Calculated properties

PBE0-D3(BJ)//ωB97X-D3(BJ) run on the gas-phase dissociative ionization e⁻ + Mo(NtBu)F → Mo(NtBu) + F⁺ + 2 e⁻ (remark: not checked against measurements; a ground state's spin is unsure) finished: thermochemical threshold energy at 0 K = 23.81 eV
B2GP-PLYP-D3(BJ)//ωB97X-D3(BJ) run on electron-impact fragmentation of SeOBr gas into the cation SeO⁺ and the atomic anion Br⁻ (remark: not checked against measurements) finished: thermochemical threshold energy at 0 K = 8.33 eV
B2GP-PLYP-D3(BJ)//ωB97X-D3(BJ) run on gas-phase dissociative electron attachment e⁻ + pyrimidine → C4H3N2 (SMILES [c]1cncnc1) + H⁻ (remark: not checked against measurements) finished: thermochemical threshold energy at 0 K = 4.34 eV
B2GP-PLYP-D3(BJ)//ωB97X-D3(BJ) run on the gas-phase dissociative ionization e⁻ + InMe(NH2) → In(NH2) + CH3⁺ + 2 e⁻ (remark: not checked against measurements) finished: thermochemical threshold energy at 0 K = 10.47 eV
B2GP-PLYP-D3(BJ)//ωB97X-D3(BJ) run on dissociative ionization of gaseous MoO₂(NH₂)₂ by electron impact to give MoO₂(NH₂) + NH₂⁺ + 2 e⁻ (remark: not checked against measurements) finished: thermochemical threshold energy at 0 K = 14.94 eV
ωB97M-V//ωB97X-D3(BJ) run on dissociative electron attachment to gas-phase LuBr₂ yielding LuBr⁻ + Br (remark: not checked against measurements) finished: thermochemical threshold energy at 0 K = 3.40 eV
ωB97M-V//ωB97X-D3(BJ) run on the gas-phase dissociative electron attachment e⁻ + Mo(cod)(CO) → Mo(CO)⁻ + cod, cod: 1,5-cyclooctadiene (remark: not checked against measurements; a ground state's spin is unsure; spin-contaminated) finished: thermochemical threshold energy at 0 K = 1.80 eV
ωB97M-V//ωB97X-D3(BJ) run on the gas-phase dissociative ionization e⁻ + SiMe2Br → SiMeBr⁺ + CH3 + 2 e⁻ (remark: not checked against measurements) finished: thermochemical threshold energy at 0 K = 10.76 eV
B2GP-PLYP-D3(BJ)//ωB97X-D3(BJ) run on gas-phase DI channel e⁻ + CHCl → 2e⁻ + CH⁺ + Cl (remark: this method's mean absolute error is over its lab check's limit; a ground state's spin is unsure) finished: thermochemical threshold energy at 0 K = 14.70 eV
ωB97M-V//ωB97X-D3(BJ) run on gas-phase ion-pair formation e⁻ + Zn(Me-amd) → Zn⁺ + Me-amd⁻ + e⁻, Me-amd: N,N'-dimethylacetamidinato (remark: not checked against measurements) finished: thermochemical threshold energy at 0 K = 8.87 eV
B2GP-PLYP-D3(BJ)//ωB97X-D3(BJ) run on gas-phase DI channel e⁻ + BrNO → 2e⁻ + NBr⁺ + O (remark: not checked against measurements; spin-contaminated) finished: thermochemical threshold energy at 0 K = 16.00 eV
PBE0-D3(BJ)//ωB97X-D3(BJ) run on the gas-phase dissociative electron attachment e⁻ + CClBr3 → CClBr2⁻ + Br (remark: not checked against measurements) finished: thermochemical threshold energy at 0 K = 0.10 eV
r2SCAN-D4//ωB97X-D3(BJ) run on electron-attachment-induced cleavage of vapor-phase SiFBrI₂ into neutral SiBrI₂ and the atomic fluorine anion (remark: not checked against measurements) finished: thermochemical threshold energy at 0 K = 2.77 eV
CCSD(T)//ωB97X-D3(BJ) run on Fe(O₂CH)(g) + e⁻ → Fe(g) + O₂CH⁻(g) (remark: not checked against measurements; a ground state's spin is unsure) finished: thermochemical threshold energy at 0 K = 0.36 eV
ωB97M-V//ωB97X-D3(BJ) run on gas-phase reaction e + C₆F₁₄ → CF₃CF₂CFCF₂CF₂CF₃ + F⁺ + 2e, parent molecule: perfluorohexane finished: thermochemical threshold energy at 0 K = 22.26 eV
PBE0-D3(BJ)//ωB97X-D3(BJ) run on gas-phase ion-pair formation e⁻ + Ir(acac)(CO)2 → Ir(CO)2⁺ + acac⁻ + e⁻, acac: acetylacetonato (remark: not checked against measurements; a ground state's spin is unsure) finished: thermochemical threshold energy at 0 K = 10.29 eV
B2GP-PLYP-D3(BJ)//ωB97X-D3(BJ) run on gas-phase dissociative electron attachment e⁻ + Rh(EtCp) → Rh + EtCp⁻ (remark: not checked against measurements; a ground state's spin is unsure; an atom's spin-orbit lowering may be too small) finished: thermochemical threshold energy at 0 K = 1.45 eV
PBE0-D3(BJ)//ωB97X-D3(BJ) run on gas-phase dissociative electron attachment e⁻ + SiMe2(NMe2)2 → SiMe(NMe2)2⁻ + CH3 (remark: not checked against measurements) finished: thermochemical threshold energy at 0 K = 2.98 eV
PBE0-D3(BJ)//ωB97X-D3(BJ) run on gas-phase electron-impact dissociative ionization e + PH₂(NCO) → PH₂⁺ + NCO + 2e (remark: not checked against measurements) finished: thermochemical threshold energy at 0 K = 13.54 eV
CCSD(T)//ωB97X-D3(BJ) run on the gas-phase dissociative ionization e⁻ + Ti(O)H → TiO + H⁺ + 2 e⁻ (remark: not checked against measurements; some of this molecule's thresholds have a large triples correction) finished: thermochemical threshold energy at 0 K = 16.14 eV
B2GP-PLYP-D3(BJ)//ωB97X-D3(BJ) run on gas-phase reaction e + CaBr₂ → CaBr + Br⁺ + 2e (remark: not checked against measurements) finished: thermochemical threshold energy at 0 K = 15.91 eV
r2SCAN-D4//ωB97X-D3(BJ) run on gas-phase dissociative ionization e⁻ + Ru(allyl)Cl(CO)2 → Ru(allyl)Cl(CO) + CO⁺ + 2 e⁻ (remark: not checked against measurements) finished: thermochemical threshold energy at 0 K = 15.18 eV
ωB97M-V//ωB97X-D3(BJ) run on electron-impact ion-pair formation from gas-phase SnCl₂(OH)₂ yielding SnCl₂(OH)⁺ and OH⁻ (remark: not checked against measurements) finished: thermochemical threshold energy at 0 K = 10.42 eV
r2SCAN-D4//ωB97X-D3(BJ) run on dissociative electron attachment to gas-phase LiBr producing Li⁻ and Br (remark: not checked against measurements) finished: thermochemical threshold energy at 0 K = 3.73 eV
ωB97M-V//ωB97X-D3(BJ) run on dissociative electron attachment to gas-phase CHClI yielding CClI⁻ + H (remark: not checked against measurements) finished: thermochemical threshold energy at 0 K = 1.86 eV
PBE0-D3(BJ)//ωB97X-D3(BJ) run on electron-impact ion-pair formation from gas-phase Rh(OAc)₂ yielding Rh(OAc)⁺ and OAc⁻ (remark: not checked against measurements) finished: thermochemical threshold energy at 0 K = 8.73 eV
CCSD(T)//ωB97X-D3(BJ) run on the gas-phase dissociative electron attachment e⁻ + BH2(SMe) → BH(SMe)⁻ + H (remark: not checked against measurements) finished: thermochemical threshold energy at 0 K = 3.67 eV
B2GP-PLYP-D3(BJ)//ωB97X-D3(BJ) run on gas-phase reaction e + MoO₂HCl → Mo(O)HCl⁺ + O + 2e with rearrangement of the fragment ion (remark: not checked against measurements) finished: thermochemical threshold energy at 0 K = 15.32 eV
ωB97M-V//ωB97X-D3(BJ) run on gas-phase dissociative ionization e⁻ + AlMe(OH2) → AlMe + H2O⁺ + 2 e⁻ (remark: not checked against measurements) finished: thermochemical threshold energy at 0 K = 12.76 eV
r2SCAN-D4//ωB97X-D3(BJ) run on gas-phase dissociative electron attachment e⁻ + HfCl(OMe)3 → Hf(OMe)3 + Cl⁻ (remark: not checked against measurements) finished: thermochemical threshold energy at 0 K = 1.81 eV
r2SCAN-D4//ωB97X-D3(BJ) run on gas-phase reaction e + V(SiH₃)Cl₃ → V(SiH₃)Cl₂⁺ + Cl + 2e with rearrangement of the fragment ion (remark: not checked against measurements) finished: thermochemical threshold energy at 0 K = 11.26 eV
PBE0-D3(BJ)//ωB97X-D3(BJ) run on gas-phase dissociative ionization e⁻ + AsHMe → AsMe⁺ + H + 2 e⁻ (remark: not checked against measurements) finished: thermochemical threshold energy at 0 K = 11.43 eV